When a Ca–C defect pair (Ca$_{Hf}$–C$_{O}$) in monoclinic HfO$_2$ (P2$_1$/c) (charge -1, spin 1/2, on the O site with 3 Hf at a mean 2.08 Å, about C1 symmetry, nucleus: Ca with 6 O at 2.20 to 2.41 Å, part of the defect, 2.93 Å from the atom with the most spin) is calculated with PBEsol on HSE06 geometries, the quadrupole coupling constant e²qQ/h of ⁴³Ca is -3.76 MHz and the Voronoi spin population of the atom is 0.001 electrons.

We ran DD-r2SCAN on Ca on La's site next to a vacancy of O in rhombohedral LaAlO3 (R-3c) (in its lowest form at each charge) (remark: rough, as the host's stress is far from linear; not checked against measurements) and found that its P$_{min}$ (q = +1, E$_F$ at VBM), lowest principal value of the elastic dipole tensor P$_{ij}$ (P > 0 for expansion) is -6.4 eV, its intermediate principal value of the force dipole tensor (elastic dipole, positive for dilation of the crystal) in the +1 charge state, E$_F$ at the valence band top is -2.5 eV and its maximum principal elastic dipole, charge +1, E$_F$ − E$_{VBM}$ = 0 (positive for expansion) is -2.1 eV.

When a Zn atom (neighbours O at 1.86, 1.90, 2.02 and 2.13 Å; nearest metal Zn at 2.91 Å) in amorphous gallium-zinc oxide (1:2 Ga:Zn) (defect-free, quenched sample 3) is calculated with r2SCAN ΔSCF (remark: not checked against measurements; a learned potential made the glass), the XPS chemical shift ΔE$_b$ of the Zn 2p level relative to its mean in the defect-free film is -0.57 eV.

When Ni hopping between interstitial positions in Si$_2$N$_2$O (Cmc2$_1$) (path: the lowest for long-range travel along one line, charge 0) is calculated with r2SCAN meta-GGA (remark: a rival form or path lies close; not checked against measurements), the lowest principal component of the activation elastic dipole tensor, transition state minus the orientation average of the ground state (positive if the crystal expands) is 1.5 eV, the intermediate principal value of the saddle-point elastic dipole tensor relative to the orientation-averaged ground state (positive = expansive) is 2.7 eV and the maximum eigenvalue of the elastic dipole difference P$_{saddle}$ − ⟨P$_{gs}$⟩, with ⟨ ⟩ the average over orientations (positive = expansive) is 5.4 eV.

We ran DFT (PBEsol) on Co (Fm$\bar{3}$m) (in tension along [100], other stresses relaxed) (remark: past the first instability in PBEsol) and found that its [010] lateral strain at a longitudinal tensile strain of 45% is -7.1 % and its [010] lateral strain at a longitudinal tensile strain of 47.5% is -7.3 %.

When a Ti–Ca defect pair (Ti$_{Ga}$–Ca$_{Ga}$) in β-Ga$_2$O$_3$ (C2/m) (charge +1, spin 1/2, on the Ga site with 6 O at a mean 2.00 Å and the Ga site with 6 O at a mean 2.00 Å, about C1 symmetry) is calculated with HSE06 hybrid DFT, the combined contribution of all calcium atoms to the net spin magnetisation is 0.00 electrons, the combined contribution of all gallium atoms to the net spin magnetisation is -0.01 electrons, the combined contribution of all oxygen atoms to the net spin magnetisation is 1.02 electrons and the combined contribution of all titanium atoms to the net spin magnetisation is 0.00 electrons.

When the breakup of surface-bound Ir(CH$_2$CHCH$_2$)$_3$ into adsorbed Ir(CH$_2$CHCH$_2$)$_2$ and CH$_2$CHCH$_2$ fragments on the (111) face of iridium already carrying 5.6 CO per square nanometer (1.61 nm² cell) is calculated with r2SCAN+rVV10//rev-vdW-DF2 (remark: the same calculation in rev-vdW-DF2 missed its lab check on clean surfaces' barriers; the barrier may be too high, as the path starts above the reactants' lowest state; no saddle was found on the path; it binds differently on the clean surface; the clean surface's value is doubtful), the shift in the gas-referenced energy maximum of the proposed path relative to the clean surface is 0.64 eV.

We ran harmonic transition-state theory on RPBE//rev-vdW-DF2 on the reaction Ni(CH3N(CH3)CH2C(CH3)O)(dmap)* → Ni(dmap)* + CH3N(CH3)CH2C(CH3)O* on Ni-terminated δ-Ni2Si(100) (axes b < a < c) (dmap: 1-dimethylamino-2-propoxide) and found that its log10 of the rate constant of the forward reaction in s⁻¹ at 200 °C is 12.2, its log10 of the rate constant of the forward reaction in s⁻¹ at 300 °C is 12.4, its log10 of the rate constant of the forward reaction in s⁻¹ at 400 °C is 12.6 and its log10 of the reverse rate constant in s⁻¹ at 300 °C, per site at unit coverages is 2.0.

We ran r2SCAN+rVV10 on the reaction NH2(surface) + HF(g) → F(surface) + NH3(g) on GaN(10-10), with one NH2 on each top Ga and one H on each top N, after replacing 2.0 NH2 per nm² by F (0.99 nm² cell) (remark: not checked against measurements) and found that its avg. reaction energy, zero to current coverage is -0.97 eV and its mean ΔE$_{rxn}$ from 1.0 nm⁻² up to this coverage is -0.98 eV.

We ran ωB97X-D3(BJ) on the transition state of the gas-phase protolysis WH2Cp2 + H2O2 → WH(OOH)Cp2 + H2 (singlet path) and found that its magnitude of ν$_{imag}$ is 868 1/cm, its W···H separation in the additional bonding contact between the reactants is 2.43 Å, its Mayer bond order (MBO) of the additional W–H bond linking the reactants is 0.14 and its sum of Hirshfeld charges on the atoms of the first reactant is 0.35 e.

We ran r2SCAN meta-GGA on an added In atom in tantalum nitride (TaN) (P$\bar{6}$2m) (having taken the site of one N, which it pushed off) and found that its q$_{Bader}$(In) is -0.58 e, its atomic magnetic moment of indium is 0.01 Bohr magnetons, its Ω$_{rel}$ is 26.2 Å³, its nearest In–Ta separation is 2.41 Å and its nearest In–N separation is 2.80 Å.

When randomly distributed Zn_Cu substitutional defects in Cu (Fm$\bar{3}$m) (5.8 per 100 lattice sites) is calculated with r2SCAN on PBEsol geometries, the Fermi-level DOS per atom is 0.28 states/(eV atom).

We ran HSE06 on r2SCAN+rVV10 geometries on a bilayer of HfSSe (S-Hf-Se from the bottom) on HfSSe (Se-Hf-S from the bottom) in AcB CaB stacking (sites lettered from the bottom, anions in capitals) (remark: not checked against measurements) and found that its calculated band gap is 1.48 eV.

When the gas-phase protonolysis WOF4 + (CH3)2NNH2 → WO(CH3N(CH3)NH)F3 + HF is calculated with transition-state theory with Eckart tunneling on r2SCAN-D4//ωB97X-D3(BJ) (remark: the same calculation in ωB97M-V missed its lab check on rates; overstated, as the saddle lies below the reactants), the log₁₀ of the rate coefficient in cm³ molecule⁻¹ s⁻¹ at 100 °C in the high-pressure limit is -13.0, the log₁₀ of the rate coefficient in cm³ molecule⁻¹ s⁻¹ at 200 °C in the high-pressure limit is -13.5, the log₁₀ of the rate coefficient in cm³ molecule⁻¹ s⁻¹ at 300 °C in the high-pressure limit is -13.8 and the log₁₀ of the rate coefficient in cm³ molecule⁻¹ s⁻¹ at 400 °C in the high-pressure limit is -14.0.

When a Li–N defect pair (Li$_{i}$–N$_{O}$) in alpha-quartz SiO$_2$ (charge +1, spin 1/2, about C1 symmetry, nucleus: O with 2 Si at 1.61 to 1.62 Å, 2.65 Å from the atom with the most spin) is calculated with PBEsol on HSE06 geometries, the isotropic ¹⁷O hyperfine constant A$_{iso}$ is -9.24 MHz, the anisotropic part b of the ¹⁷O hyperfine interaction (A∥ = a$_{iso}$ + 2b) is -6.91 MHz, the ¹⁷O quadrupole coupling constant is -4.85 MHz and the Voronoi spin population of the atom is 0.040 electrons.

We ran r2SCAN+rVV10 on rescaled rev-vdW-DF2 geometries on Cl out-diffusion at the Si/Ti-terminated Ti$_5$Si$_3$(0001) surface (2.1 Cl atoms/nm², from its most stable site 2.15 to 4.3 Å deep to that up to 2.15 Å deep) (remark: not checked against measurements; the slab may have a lower magnetic state) and found that its overall ΔE‡ (no ZPE correction) is 3.47 eV.

When the reaction AsH3(g) → AsH2* + H* (dissociative adsorption; AsH2 goes to the Al rest atom and H to the Al adatom) at an adatom and the nearest rest atom (bare Al and bare Al) on clean 2×2-reconstructed AlN(0001) with aluminum adatoms (1.00 nm² cell) is calculated with r2SCAN+rVV10, the ΔZPE‡ relative to the adsorbed pre-reaction complex is -0.11 eV, the change in zero-point energy from the separated reactants to the transition state is -0.03 eV and the ZPE(adsorbed pre-reaction complex) − ZPE(separated reactants) is 0.08 eV.

We ran DFT (PBEsol) on wurtzite ZnO with Cd on 25% of the cation sites ((0001) film at -3% biaxial strain, one quasi-random Zn36Cd12O48 cell, lowest unconstrained path found for polarization reversal in 48 formula units) (remark: not checked against measurements) and found that its ΔE$_{sw}$ (switching barrier) is 62.3 meV per formula unit.

We ran PBEsol (partly with r2SCAN force constants) + T-matrix on Cl on P's site in zinc-blende InP (F-43m) (neutral, Cl relaxed off the site, like an interstitial beside a vacancy) (remark: not checked against measurements; rough, as an atom is too loosely held to be harmonic) and found that its lowest-lying phonon scattering resonance frequency, phase-shift derived, sharp or broad is 1.0 THz.

When the dissociation of adsorbed TiF$_4$ into adsorbed TiF$_3$ and F on the H-covered, Al-terminated Al$_3$Ti(110) surface (17.1 H nm⁻²) (1.4 nm² cell) is calculated with RPBE//rev-vdW-DF2 (remark: the layer rearranges into a higher form than its reference, and a lower one may exist; the search may have missed a lower arrangement of the layer; it binds differently on the clean surface), the TS energy shift, covered minus clean surface, gas-referenced is 0.95 eV.

When a Cr–Au defect pair (Cr$_{i}$–Au$_{Si}$) in Si (charge +1, spin 1, about C3v symmetry, nucleus: Si with 4 Si at 2.35 to 2.36 Å, 8.21 Å from the atom with the most spin, mean of 3 alike) is calculated with PBEsol on HSE06 geometries (remark: may be spin-contaminated; the isotropic part lacks core polarization), the Fermi-contact hyperfine coupling a for silicon-29 is 4.37 MHz and the A$_{dip}$(²⁹Si) (A∥ = A$_{iso}$ + 2A_dip) is 1.33 MHz.

When Ni(PF3)4 adsorbed on Al/Ni-terminated NiAl(110) precovered with 7.3 CH3 per nm² (1.64 nm² cell) is calculated with RPBE//rev-vdW-DF2 (remark: the same calculation in rev-vdW-DF2 missed its lab check on clean surfaces), the adsorption energy E$_{ads}$ (negative = bound) is 0.35 eV and the adsorption energy difference from the bare surface (positive if weaker) is 0.17 eV.

We ran HSE06 hybrid DFT on a Zn–Zn defect pair (Zn$_{Ga}$–Zn$_{Ga}$) in gallium phosphide (GaP) (charge -1, spin 1/2, about C2v symmetry, nucleus: Zn with 4 P at 2.35 to 2.39 Å, part of the defect, 2.39 Å from the atom with the most spin, mean of 2 alike) (remark: probably depends on the cell's size; the isotropic part lacks core polarization) and found that its ⁶⁷Zn principal hyperfine coupling constant (smallest in magnitude) is -8.56 MHz, its ⁶⁷Zn principal hyperfine coupling constant (intermediate in magnitude) is -18.1 MHz and its principal component of A(⁶⁷Zn) with the largest absolute value is -21.1 MHz.

When one bromine atom captured by a single vacancy in Al (Fm$\bar{3}$m) (Br next to 12 Al, including the vacancy's formation, Br taken from HBr with release of H2) is calculated with r2SCAN+rVV10 on rescaled r2SCAN geometries (remark: not checked against measurements), the E$_{sol}$ (no ZPE) is 2.56 eV and the zero-point-corrected dissolution energy (zero-point term from r²SCAN) is 2.54 eV.

When In on Hf's site near the interface of amorphous HfO2 on amorphous InGa3Zn2O8 (1.5 Å into the amorphous HfO2 from interface 1, at a site bonded to 5 O) is calculated with HSE06 hybrid DFT (remark: one site in one model), the total spin magnetic moment (q = -1) is 0.00 Bohr magnetons, the length of the shortest bond formed by the In atom, with O, charge state -1 is 2.074 Å and the IAO charge of the In atom, charge state -1 is 1.22 e.

We ran HSE06 hybrid DFT on Rh on Si's site in β-Si3N4 (P63/m) (charge 0, spin 1/2, about Cs symmetry, nucleus: Rh with 4 N at 1.84 to 2.00 Å, part of the defect and with the most spin) and found that its Voronoi spin population of the atom is 0.570 electrons, its s-projected spin magnetization within the atom's PAW sphere is 0.001 electrons, its p contribution to the site's PAW-sphere spin magnetisation is 0.045 electrons, its N$_d$↑ − N$_d$↓ in the atom's PAW sphere is 0.495 electrons and its atomic f spin population ρ$_f$ (PAW sphere) is 0.001 electrons.

When substitutional Co on the Pd site in a freestanding pentagonal PdS$_2$ monolayer is calculated with rev-vdW-DF2, the stable defect charge q (E$_F$ = midgap) is 0.00 e.

When an In atom (bonded to 6 O; 3.84 Å from the defect) at an O vacancy holding one H (charge -1; as H on metal; the missing O was bonded to 2 In and 1 Ga; nearest metals Ga at 1.9 Å, In at 2.3 Å, In at 2.5 Å, In at 3.6 Å and Ga at 3.7 Å) in amorphous indium-gallium oxide (1:1 In:Ga) is calculated with LAK on r2SCAN geometries (remark: such values missed their lab check, which had only other elements; a learned potential made the glass; it may ionize in a larger cell; metals trap two of the electrons, and in HSE06 such forms are almost never as stable as charge +1), the ¹¹⁵In NQCC (C_Q) is -241 MHz.

We ran rev-vdW-DF2 on the reaction CH$_4$* → CH$_3$* + H* on Mo(321) precovered with 7.2 CH$_3$ per nm² (1.11 nm² cell) (remark: not checked against measurements; the search may have missed a lower arrangement of the layer) and found that its reaction energy at infinite separation of the adsorbed species is -0.42 eV.

We ran HSE06 + one-dimensional multiphonon theory on Ba on the Zr site (Ba$_{Zr}$) in baddeleyite (ZrO$_2$) (net spin 1 μB at charge -1 and 0 μB at charge -2) (remark: one charge is never the lowest (negative U); the host also self-traps holes; from an extrapolated curve; near or past the s-wave limit, so it only shows fast capture; depends on where the coupling is taken; such values missed their lab check badly, and real capture can be far faster) and found that its σ$_p$(T = 300 K) for direct multiphonon capture of a hole at a defect of charge -2 is 7.2e-14 cm², its σ$_p$(T = 150 K) for direct multiphonon capture of a hole at a defect of charge -2 is 1.3e-13 cm², its σ$_p$(T = 450 K) for direct multiphonon capture of a hole at a defect of charge -2 is 5.1e-14 cm², its C$_p$ (300 K, direct multiphonon capture, defect charge q = -2 before capture) is 4.6e-07 cm³/s and its E$_a$(σ$_p$) near 300 K, q = -2 before capture is -0.02 eV.

We ran r2SCAN on HSE06 geometries on an Y–N defect pair (Y$_{Hf}$–N$_{O}$) in ordered Hf$_{0.5}$Zr$_{0.5}$O$_2$ (Pc) (polar orthorhombic phase, Hf and Zr in alternate (001) planes, charge +3, spin 1/2, on the O site with 2 Hf and 1 Zr at a mean 2.11 Å, about C1 symmetry, nucleus: Zr with 6 O at 1.99 to 2.24 Å and 1 N at 2.26 Å, 2.26 Å from the atom with the most spin) and found that its ⁹¹Zr quadrupole coupling constant C$_Q$ is 54.4 MHz and its Voronoi spin population of the atom is 0.020 electrons.

When the SnS-type GeSe monolayer (at +4% strain along the armchair axis with the other axis held, in a form that is relaxed from a start with the two planes slid opposite ways, and the metals close together between the chalcogens, on the polar form's lattice) is calculated with DFT-LDA (remark: not checked against measurements), the total-energy difference E − E(polar) is 65.27 meV per 4-atom cell.